First-principles data

NbSnO3Cl (Cc, No. 9) was studied in r2SCAN meta-GGA, where its computed E_g^dir equals 2.75 eV.
BaTl4S3 (I4/mcm, No. 140) was studied in HSE06 hybrid DFT, where its computed E_g^dir equals 1.19 eV.
Within HSE06 hybrid DFT, CsLi3Cl4 (I-4m2) is found to have a computed E_g^dir of 6.95 eV.
Within HSE06 hybrid DFT, AlLaN2 (P4/nmm, No. 129) is found to have a computed E_g^dir of 1.43 eV.